formula; space group; case; method; remark; result
Mg2Cd2Te3Se; C2; vacant Se site; hybrid DFT (HSE06); -; "(2+/0) charge transition level above the VBM 1.19 eV; (2+/0) charge transition level below the CBM 1.13 eV"
HfZrO4; P-1; Hf self-interstitial; hybrid DFT (HSE06); further charges may be stable; "(4+/3+) charge transition level above the VBM 3.07 eV; (4+/3+) charge transition level below the CBM 2.36 eV; (3+/2+) charge transition level above the VBM 3.70 eV; (3+/2+) charge transition level below the CBM 1.73 eV; (2+/+) charge transition level above the VBM 4.04 eV; (2+/+) charge transition level below the CBM 1.39 eV"